| crystal | theory | remark | zero-point energy change on adsorption [eV] | net Bader charge on the adsorbate [e] | work function change on adsorption (one adsorbate per 1.75 nm²) [eV] | highest harmonic wavenumber of the adsorbate [cm-1] |
|---|---|---|---|---|---|---|
| Mo(N(CH3)2)4 adsorbed on Mo(110) | rev-vdW-DF2 | some starts fell apart, so it may be short-lived | 0.04 | -0.92 | -1.25 | 3045 |